Relaxed structures from a DFT study of NF3 adsorbed on θ-TaN(0001), with a full layer of NH in the places of the next N

They can include metastable forms and reference structures, such as a clean host or a free molecule. Learned potentials proposed many of the starting structures, and made any amorphous part.

A slab (H12N48Ta48), relaxed in r2SCAN+rVV10 with the first 36 atoms held:
108
Lattice="10.1499 0 0 -5.0749 8.79 0 0 0 28" pbc="T T F"
Ta 0 0 5
Ta 5.075 0 5
Ta 2.537 1.465 5
Ta 7.612 1.465 5
Ta 0 2.93 5
Ta 5.075 2.93 5
Ta -2.537 4.395 5
Ta 2.537 4.395 5
Ta 0 5.86 5
Ta 5.075 5.86 5
Ta -2.537 7.325 5
Ta 2.537 7.325 5
N 3.383 0 6.44
N 8.458 0 6.44
N 0.846 1.465 6.44
N 5.921 1.465 6.44
N -1.692 2.93 6.44
N 3.383 2.93 6.44
N 0.846 4.395 6.44
N 5.921 4.395 6.44
N -1.692 5.86 6.44
N 3.383 5.86 6.44
N -4.229 7.325 6.44
N 0.846 7.325 6.44
Ta 0 0 7.88
Ta 5.075 0 7.88
Ta 2.537 1.465 7.88
Ta 7.612 1.465 7.88
Ta 0 2.93 7.88
Ta 5.075 2.93 7.88
Ta -2.537 4.395 7.88
Ta 2.537 4.395 7.88
Ta 0 5.86 7.88
Ta 5.075 5.86 7.88
Ta -2.537 7.325 7.88
Ta 2.537 7.325 7.88
N 3.378 -0.001 9.306
N 8.47 -0.001 9.326
N 0.839 1.454 9.326
N 5.918 1.461 9.308
N -1.69 2.925 9.306
N 3.38 2.933 9.309
N 0.85 4.394 9.309
N 5.925 4.394 9.309
N -1.694 5.856 9.308
N 3.385 5.864 9.305
N -4.235 7.335 9.326
N 0.843 7.328 9.309
Ta 5.059 -0.001 10.759
Ta 2.533 1.474 10.763
Ta 7.605 1.456 10.762
Ta 0.01 2.931 10.763
Ta 5.075 2.93 10.757
Ta -2.53 4.381 10.759
Ta 2.546 4.409 10.759
Ta -0.001 5.86 10.757
Ta 5.086 5.859 10.762
Ta -2.542 7.314 10.762
Ta 2.531 7.334 10.762
Ta 0 0 10.887
N 0.893 1.546 12.143
N 5.968 7.24 12.142
N 3.286 8.788 12.142
N 5.915 1.46 12.167
N 3.38 2.937 12.166
N 8.473 2.902 12.179
N 0.854 4.395 12.166
N 5.928 4.391 12.167
N -1.693 5.853 12.167
N 3.399 5.887 12.179
N 0.839 7.329 12.167
N -1.724 8.789 12.179
Ta 5.035 0 13.619
Ta 7.567 1.424 13.621
Ta 2.526 1.522 13.622
Ta 0.056 2.949 13.622
Ta 5.072 2.93 13.606
Ta -2.518 4.36 13.619
Ta 2.557 4.429 13.619
Ta 5.129 5.841 13.621
Ta 0.001 5.858 13.606
Ta -2.55 7.265 13.621
Ta 2.493 7.362 13.622
N 5.887 1.464 14.848
N 8.503 2.846 14.835
N 3.399 2.957 14.848
N 0.861 4.422 14.848
N 5.937 4.364 14.846
N -1.676 5.831 14.848
N 3.429 5.94 14.836
N 0.811 7.323 14.846
N -1.786 8.787 14.835
N 8.252 0 15.087
N 0.947 1.64 15.088
N -4.127 7.148 15.084
Ta 5.073 8.788 15.478
H 8.532 2.799 15.849
H 3.456 5.984 15.85
H -1.841 8.789 15.849
H 5.926 1.527 15.857
H 3.43 2.899 15.857
H 0.796 4.419 15.857
H 5.871 4.369 15.856
H -1.643 5.896 15.857
H 0.847 7.268 15.856
H 7.701 0.004 15.957
H 1.225 2.118 15.956
H -3.852 6.677 15.959
